{"compound": "HfSi2PoO8", "space_group": "I-4", "method": "DFT-r2SCAN", "total magnetic moment per atom [μB per atom]": 0.00}
{"compound": "BaIr3B2", "space_group": "P6/mmm", "method": "DFT-PBE", "calculated energy gap [eV]": 0.00}
{"compound": "SiO2: α-quartz with 1 O and 1 P added, and 1 Si removed, in charge state +1, structure b51e67", "method": "Our DFT code (PBEsol)", "energy relative to the starting structure [eV]": -2.10}
{"compound": "CdTe doped to 10^16.65 cm⁻³ with phosphorus and grown at 800 °C with the anion chemical potential a fraction 0.2 of the way from the anion-poor to the anion-rich limit", "method": "VASP (PBEsol with hybrid band edges)", "log10 hole carrier concentration (cm-3)": 16.57, "acceptor binding energy [eV]": 0.0498, "log10 of the solid solubility limit in atoms/cm³": 18.48, "chemical-potential supersaturation [eV]": -0.665}